First-principles data

At the rMS-RPBEl level, AlSc$_{3}$N$_{4}$ (Pm$\bar{3}$m) (ε$_{biax}$ = +4.5% in the (001) plane, all other strains zero) shows a calculated lowest direct bandgap of 0.748 eV.

At the EV93 level, RbLaAu2Br6 (R3) (remark: doubtful) shows a hole conductivity effective mass (directional harmonic mean) of 0.929 m_0.

At the optB86b-vdW level, RuNi$_{2}$Nb$_{2}$Ti (I4/mmm) (remark: doubtful: it includes the strain energy of another functional's geometry) shows a ΔE$_{f}$ of -0.28 eV/atom.

At the PBEsol level, Zr$_{2}$AsP (R3m) shows a (ρλ)_ab of 51.48 10⁻¹⁶ Ω m², a Poisson's ratio (Hill) of 0.253, a longitudinal wave velocity of the polycrystalline aggregate of 6.238 km/s, a transverse sound velocity v$_{t}$ of the polycrystalline aggregate of 3.586 km/s and a Debye temperature derived from elastic moduli of 445.4 K.

According to r2SCAN, SnGe$_{2}$Si$_{5}$ (P$\bar{4}$2m) (+2% axial strain along [001] at fixed cross-section) has a calculated lowest direct bandgap of 0.415 eV.

At the r2SCAN level, Hg$_{3}$NI$_{3}$ (Pm) shows a ΔE$_{f}$ of 0.00 eV/atom.

According to SevenNet-l3i5 (machine-learned potential), eta-Sn$_{4}$Au (Ccce) ((010) biaxial strain, ε = +0.8%) (remark: without LO-TO splitting) has a highest optical phonon frequency at Γ of 117 1/cm.

According to PBEsol, AgGeP2 (I-42d) (remark: without LO-TO splitting) has a highest optical phonon frequency at Γ of 354 1/cm.

At the WC level, Co4Rh (I4/m) (-1% biaxial strain in the (001) plane) shows a net spin moment of 1.52 μ_B/atom.

According to r2SCAN, RbF$_{2}$ (I4/mmm) (+2% [100] uniaxial strain) (remark: without LO-TO splitting) has a highest optical phonon frequency at Γ of 420 1/cm.

At the HSE06 level, GaNiLa$_{2}$ (P4/mmm) shows an elastic modulus C$_{13}$ of 46.14 GPa, an elastic modulus C$_{33}$ of 82.45 GPa, an elastic modulus C$_{44}$ of 11.11 GPa, a Poisson's ratio (Hill) of 0.363, a longitudinal wave velocity of the polycrystalline aggregate of 3.460 km/s and a transverse sound velocity v$_{t}$ of the polycrystalline aggregate of 1.605 km/s.

According to r2SCAN, ZnAg$_{2}$SiS$_{3}$Se (Cm) has a lowest Γ-point phonon frequency excluding acoustic modes (imaginary reported as negative) of 45.45 1/cm.